Calculated properties

Compound & Space group & Method & Remark & Excess enthalpy over a mechanical mixture of I41/a HfGeO$_{4}$ and I41/a TiGeO$_{4}$ [meV atom⁻¹] \\
\hline
ordered Hf$_{0.5}$Ti$_{0.5}$GeO$_{4}$ & I$\bar{4}$ & B3PW91 & doubtful: it includes the strain energy of another functional's geometry & 14.01 \\